Computed values

1. rock-salt LaN (Fm-3m): rVV10 shear modulus (Hill average) 68.29 GPa, Young's modulus (Hill average) 172.7 GPa, elastic constant C11 207.1 GPa, elastic constant C12 79.51 GPa, elastic constant C44 71.48 GPa, Poisson's ratio (Hill average) 0.264
2. TaCrW2C3 (R3m): PET-OMat-S (machine-learned potential) shear modulus (Hill average) 111.4 GPa, Young's modulus (Hill average) 297.0 GPa, elastic constant C11 485.9 GPa, elastic constant C12 200.5 GPa, elastic constant C13 221.2 GPa, elastic constant C33 409.6 GPa
3. Ta15Ru (Pm-3m): PET-OMAD-S (machine-learned potential) shear modulus (Hill average) 38.85 GPa, Young's modulus (Hill average) 108.9 GPa, elastic constant C11 229.6 GPa, elastic constant C12 162.3 GPa, elastic constant C44 42.77 GPa, Poisson's ratio (Hill average) 0.402
4. monoclinic Ag7Cu (C2/m): EAM (force field) shear modulus (Hill average) 32.83 GPa, Young's modulus (Hill average) 89.57 GPa, Poisson's ratio (Hill average) 0.364, longitudinal speed of sound in a polycrystal 3.873 km/s, transverse speed of sound in a polycrystal 1.789 km/s, elastic Debye temperature 235.4 K